At the r2SCAN on HSE06 geometries level, Zn on Si's site next to Zn on Si's site in diamond cubic Si in Fd-3m (charge 0, spin 1, about D3d symmetry, nucleus: Si with 4 Si at 2.36 Å, 3.83 Å from the atom with the most spin, mean of 6 alike) (remark: the ground state is unsure; probably depends on the cell's size) shows a ∫(ρ↑ − ρ↓) dV over the atom's Voronoi cell of 0.015 electrons.